[r2SCAN] Zr6CO in P-31c: bulk resistivity times mean free path along the axis where the product is largest = 33.2 ×10⁻¹⁶ Ω m²
[r2SCAN] Li2PtAu5 in I4/mmm: real part of the dielectric function at 633 nm = -11, dielectric loss factor ε″ at 633 nm wavelength = 15
[r2SCAN+rVV10] Li6PbI8 in Fm-3m: shortest Li–I bond length = 3.03 Å, shortest Pb–I bond length = 3.16 Å
[r2SCAN] TiV2Ir in P42/mmc: d ln μ/d ln V of the magnetic moment μ = 2.63, hydrostatic bulk modulus = 225 GPa
[r2SCAN + spin-orbit coupling] CaCuF4 in Pnc2: magnetic polarization J (spin only) = 0.16 T
[r2SCAN] LaPd2Zn3 in P6/mmm: bare plasma frequency ω_pl = 5.45 eV, root-mean-square Fermi velocity = 5.58 ×10⁵ m/s, ρ_0λ product = 10.4 ×10⁻¹⁶ Ω m², minimum plasma energy ħω_p = 4.31 eV, max. plasma freq. = 7.22 eV, electrical resistivity times electron mean free path (ρ·λ) for transport along the best axis = 6.38 ×10⁻¹⁶ Ω m²
[r2SCAN] BaCuSi in P213: ⟨q_Bader⟩(Ba) = 1.19 e, ⟨q_Bader⟩(Cu) = -0.50 e, ⟨q_Bader⟩(Si) = -0.69 e
[r2SCAN] CuSeO4 in P21/m: largest on-site spin moment (sphere-integrated) = 0.69 Bohr magnetons, altermagnetic stabilisation energy, min E_other − min E_AM = -1.0 meV per magnetic atom [lab value: CuSeO4 (Pnma): ordered moment 0.9 μB (for Cu, 7.2 K)]
[r2SCAN] Ru2Ir in Cmcm: unscreened plasma energy of the conduction electrons = 7.97 eV, minimum unscreened plasma energy over polarizations = 6.89 eV, lowest plasmon energy = 10.10 eV, α_s (opaque sample) = 28 %, VLT (10 nm film) = 6 %, hyperbolic spectral bandwidth Δ(ħω) = 0.00 eV
[r2SCAN] Rb3K2OsO6 in C2/m: E_coh with spin-orbit coupling = 3.91 eV/atom
[r2SCAN] CoAu4Zn5 in P4/mmm: bulk resistivity times mean free path along the axis where the product is largest = 22.3 ×10⁻¹⁶ Ω m²
[r2SCAN] Sc2Co3Ga in R-3m: elastic modulus c11 = 239 GPa, elastic modulus c12 = 97.5 GPa, elastic modulus c13 = 65.3 GPa, elastic modulus c33 = 195 GPa, elastic modulus c44 = 47.5 GPa, elastic modulus c14 = 10.1 GPa
[r2SCAN] CaLa5Y4 in P4/mmm: shortest La–Y bond length = 3.66 Å, NN Ca–Ca separation = 3.77 Å
[r2SCAN] FeRhSe4 in P21/c: average volume per atom = 18.4 Å3/atom
[r2SCAN+rVV10] CsRbNaCl3 in P21/m: energy offset between the first and second valence bands = 0.02 eV
[r2SCAN] YIrAl4 in Cmcm: shortest Ir–Al bond length = 2.41 Å, NN Al–Al separation = 2.64 Å, shortest Y–Al bond length = 3.00 Å